When gaseous Mn(NH2)(CO)3 (name: amidotricarbonylmanganese) is calculated with ωB97X-D3(BJ), the Hirshfeld charge on the Mn atom is 0.16 e, the Hirshfeld charge on the amido ligand is -0.10 e, the least positive Hirshfeld charge on one carbonyl ligand is -0.03 e and the most positive Hirshfeld charge on one carbonyl ligand is 0.00 e.